{"compound": "CsSnBrCl2 perovskite", "space_group": "P4/mmm, no. 123", "method": "PBEsol", "remark": "doubtful: the gap is so narrow that the bands may be inverted", "hole effective mass (harmonic mean over directions) [m_e]": 0.041}